According to r2SCAN meta-GGA, Mg7S3Te4 (R3m) has a hole mass (harmonic mean over directions) of 0.562 m_e.

At the DFT (PBEsol) level, KAlSeTe (P21) shows a hole mass (harmonic mean over directions) of 1.579 m_e and an energy relative to the I212121 order of -14.07 meV/atom.

According to r2SCAN meta-GGA, Zn3InAlS6 (R3) (lattice parameters set to Zn3InAlSe6 values) has a hole mass (harmonic mean over directions) of 0.994 m_e.

At the DFT (PBEsol) level, ordered Ba0.5Sr0.5AuSH (P4mm) shows a hole mass (harmonic mean over directions) of 0.721 m_e.

At the GLLB-SC level, ordered Mg0.5Cd0.5S0.875Se0.125 (P3m1) (lattice parameters set to Mg4Zn4S7Se values) shows a hole mass (harmonic mean over directions) of 0.682 m_e.

At the DFT (PBEsol) level, Cd2Zn4S5Se (P3m1) shows a hole mass (harmonic mean over directions) of 0.387 m_e.

At the DFT (PBEsol) level, Mg2Hg3Te5 (I-4m2) (+1.6% biaxial strain in the (001) plane, other dimensions held) (remark: doubtful: the gap is so narrow that the bands may be inverted) shows a hole mass (harmonic mean over directions) of 0.075 m_e.

According to rev-vdW-DF2, ordered Mg0.5Zn0.25Cd0.25O (P-1) (remark: doubtful) has a hole mass (harmonic mean over directions) of 1.048 m_e.